One He atom in La2Si2O7 in non-crystalline form (at one cell's bottleneck, in a ring of 3 La, 1 Si and 4 O atoms, centred 1.87 Å from the nearest atom of the undisturbed glass, closest contact He to O 2.09 Å) was studied in r2SCAN+rVV10 (remark: not checked against measurements; a learned potential made the glass), where its energy barrier for permeation from the gas phase to the highest saddle point on the most favourable path through the glass equals 1.11 eV, its migration energy Em (deepest site to the peak of the lowest-barrier path across the glass) equals 1.11 eV and its ΔE_ZPE for the barrier to permeation equals 0.08 eV. Within r2SCAN on r2SCAN+rVV10 geometries, one Cl2 molecule in GeS2 in non-crystalline form (at one supercell's bottleneck, with a closest Cl–S contact of 2.82 Å and its centre 2.29 Å from the nearest atom of the empty host) (remark: not checked against measurements; a learned potential made the glass; for the intact gas, which may also react with the glass) is found to have an energy barrier for permeation from the gas phase to the highest saddle point on the most favourable path through the glass of 1.46 eV and a migration energy Em (deepest site to the peak of the lowest-barrier path across the glass) of 1.60 eV. Within r2SCAN on r2SCAN+rVV10 geometries, one N2 molecule in InGaZnO4 in non-crystalline form (at one supercell's bottleneck, with a closest N–Zn contact of 2.24 Å and its centre 0.66 Å from the nearest atom of the empty host) (remark: not checked against measurements; a learned potential made the glass; bonds of the glass change; one of the path's saddles is unconfirmed, so the barrier may be too low; a lower path may be missing) is found to have an energy barrier for permeation from the gas phase to the highest saddle point on the most favourable path through the glass of 3.98 eV and a migration energy Em (deepest site to the peak of the lowest-barrier path across the glass) of 2.47 eV. Within PBE0-D3(BJ) on r2SCAN+rVV10 geometries, one Ne atom in ZrSiO4 in non-crystalline form (at one cell's bottleneck, in a ring of 5 Zr and 5 O atoms, centred 1.6 Å from the nearest atom of the undisturbed glass, closest contact Ne to O 2.31 Å) (remark: not checked against measurements; a learned potential made the glass; bonds of the glass change) is found to have an energy barrier for permeation from the gas phase to the highest saddle point on the most favourable path through the glass of 1.02 eV and a migration energy Em (deepest site to the peak of the lowest-barrier path across the glass) of 1.09 eV.